r2SCAN+rVV10 shifted to the HSE06 gap run on WMoTeSe3 (P-6m2, #187) finished: n(0) = 3.66, electronic dielectric constant = 13.4, real part of the complex refractive index at 589 nm = 4.17, long-wavelength birefringence = 0.772, Δn at 589 nm = 0.954, direct-transition absorption onset at α = 1 × 10⁴ cm⁻¹ = 1.54 eV
r2SCAN meta-GGA run on Y2NiZn (Amm2, #38) finished: ħω_p = 3.37 eV, √⟨v_F²⟩ = 3.33 ×10⁵ m/s, ρ·λ = 15.5 ×10⁻¹⁶ Ω m², lowest free-carrier plasma energy = 2.89 eV, maximum plasma frequency = 3.91 eV, ρλ product along the best axis = 11.9 ×10⁻¹⁶ Ω m²